DFT results

Within PBEsol ΔSCF on r2SCAN+rVV10 geometries, a Si atom (in C2H6Si; bonded to 2 C, and to 3 Mo of the surface) of the adsorbed product of the step SiMe3* → SiMe2* + Me* (earlier: SiMe3(NMe2) dissociates at its bond to NMe2) on Mo(110) (clean surface) (0.89 nm⁻² coverage) (remark: not checked against measurements; the product may have lower forms) is found to have a core-level Si 2p3/2 binding-energy shift (relative to Si bonded to N and 3 C in gaseous SiMe3(NMe2), after adding the adsorbate-free surface's work function) of -1.72 eV.

Within RPBE ΔSCF on r2SCAN+rVV10 geometries, a Si atom (bonded to 2 N and 2 C) of intact adsorbed SiMe2(NMe2)2 on Ru(0001) (clean surface) (0.99 nm⁻² coverage) (remark: not checked against measurements; the hole is probably overscreened in this small cell) is found to have a core-level Si 2p3/2 binding-energy shift (relative to Si bonded to 2 N and 2 C in gaseous SiMe2(NMe2)2, after adding the adsorbate-free surface's work function) of 0.88 eV.

Within r2SCAN ΔSCF on r2SCAN+rVV10 geometries, a Si atom (in SiH3; bonded to 3 H, and to 2 Si and 2 Ti of the surface) of reacted Si2H6 (split into 2 × SiH3 (on Si and Ti)) on bare (001) surface of C54-TiSi2 (0.64 nm⁻² coverage) (remark: not checked against measurements; the thin slab distorts; the surface is metastable, as it has a lower form; other products may be lower) is found to have a ΔBE(Si 2p3/2) vs. Si bonded to 3 H and Si in Si2H6(g) after adding Φ of the adsorbate-free surface of -2.65 eV, an initial-state part of the Si 2p3/2 XPS chemical shift relative to silicon with 3 H and one Si as bonded neighbors in Si2H6 vapor (work function of the surface before adsorption added) of 0.50 eV and a core-hole relaxation part of the work-function-corrected ΔE_B(Si 2p3/2) w.r.t. Si attached to 3 H and Si in gas-phase Si2H6 (adsorbate-free surface's φ added) of -3.15 eV.

A Si atom (bonded to H and 3 Cl, and to O and Ir of the surface) of intact adsorbed SiHCl3 on (2×2) phase of fcc-site O on Ir(111) at 1/4 ML coverage (0.98 nm⁻² coverage) was studied in r2SCAN ΔSCF on r2SCAN+rVV10 geometries (remark: not checked against measurements; partly dissociated, with a bond stretched by over 18%; at best metastable, as a reacted form is lower), where its Si 2p3/2 CLS after adding the surface's pre-adsorption work function (ref. Si bonded to H and 3 Cl in SiHCl3 gas) equals -2.78 eV, its initial-state part of the Si 2p3/2 shift (relative to Si bonded to H and 3 Cl in gaseous SiHCl3, after adding the adsorbate-free surface's work function) equals 0.11 eV and its final-state (screening) part of the Si 2p3/2 shift (relative to Si bonded to H and 3 Cl in gaseous SiHCl3, after adding the adsorbate-free surface's work function) equals -2.89 eV.

A Si atom (in C3H9Si; bonded to 3 C, and to Si of the surface) of reacted SiMe3Cl (split into C3H9Si (on Si) and Cl (on Si)) on bare NiSi(010), in the setting Pnma, whose b is the shortest axis (coverage 0.89 per nm²) was studied in r2SCAN ΔSCF on r2SCAN+rVV10 geometries (remark: not checked against measurements; the thin slab distorts; the surface is metastable, as it has a lower form; other products may be lower), where its ΔBE(Si 2p3/2) vs. Si bonded to 3 C and Cl in Me3SiCl(g) after adding Φ of the adsorbate-free surface equals -2.77 eV, its initial-state part of the Si 2p3/2 shift (relative to Si bonded to 3 C and Cl in gaseous SiMe3Cl, after adding the adsorbate-free surface's work function) equals -0.35 eV and its final-state (screening) part of the Si 2p3/2 shift (relative to Si bonded to 3 C and Cl in gaseous SiMe3Cl, after adding the adsorbate-free surface's work function) equals -2.42 eV.

A Si atom (in H8NSi3; bonded to 3 H and N; Si-N 1.72 Å) of reacted trisilylamine (split into H8NSi3 (on Ge) and H (on Ge)) on bare Ge(100), with buckled dimers (p(2×2)) (coverage 0.78 per nm²) was studied in r2SCAN ΔSCF on r2SCAN+rVV10 geometries (remark: not checked against measurements; other products may be lower), where its Si 2p3/2 binding energy shift relative to Si bonded to 3 H and N in gas-phase SiH3(NSi2H6) equals -0.97 eV, its initial-state part of the Si 2p3/2 shift (relative to Si bonded to 3 H and N in gaseous SiH3(NSi2H6)) equals 1.21 eV and its final-state (screening) part of the Si 2p3/2 shift (relative to Si bonded to 3 H and N in gaseous SiH3(NSi2H6)) equals -2.18 eV.

A Si atom (in C4H12NSi; bonded to 2 H and N, and to N of the surface) of the adsorbed product of the step N-H* + SiH2(NEt2)2 → N-SiH2(NEt2)* + HNEt2 on β-Si3N4(0001) surface with 6.0 NH2 and 6.0 NH groups per nm² (0.67 nm⁻² coverage) was studied in HSE06 ΔSCF on r2SCAN+rVV10 geometries (remark: not checked against measurements; the product may have lower forms), where its core-level Si 2p3/2 binding-energy shift (relative to Si bonded to 2 H and 2 N in gaseous SiH2(NEt2)2) equals -1.11 eV.

Within HSE06 ΔSCF on r2SCAN+rVV10 geometries, a Si atom (in Cl2HSi; bonded to H and 2 Cl, and to O of the surface) of the adsorbed product of the step O-H* + SiHCl3 → O-SiHCl2* + HCl on hydroxylated α-Al2O3(0001) (15.3 bridging OH/nm²) (0.73 nm⁻² coverage) (remark: not checked against measurements; the product may have lower forms) is found to have an E_B(Si 2p3/2) − E_B(Si 2p3/2 of gaseous SiHCl3, site bonded to H and 3 Cl) of -2.78 eV.